formula  space group  system  theory  result
tetragonal SiS2  I-42d  Pb substituting for Si, 12.5% Pb  HSE06  lattice constant a 5.651 Å; lattice constant c 8.860 Å; mean distance from the doped site to its 4 nearest neighbours 2.485 Å; change in volume per atom 5.006 %
PtPd3Sb  C2/m, monoclinic  gold atom occupying a palladium lattice site (Au_Pd) (next to 6 Pd, 1 Pt and 5 Sb), 1 of 18 replaced  BEEF-vdW  density of states within about 0.4 eV of the Fermi level 0.622 states/eV per atom